At the at 0 K, r2SCAN+rVV10 level, tetragonal SnBaK2Te4 [No. 121] shows a largest clamped electro-optic coefficient of 5.64 pm/V, a max. n³r^S of 87.6 pm/V and a clamped n³r/ε in the optimal direction (ε parallel to the applied field) of 8.32 pm/V. At the at 0 K, r2SCAN level, rhombohedral Al2Zn3Te6 [No. 146] shows a largest clamped electro-optic coefficient of 3.85 pm/V, a max. n³r^S/ε (ε parallel to the field) of 7.53 pm/V and a clamped n³r along the optimal direction of 77.9 pm/V.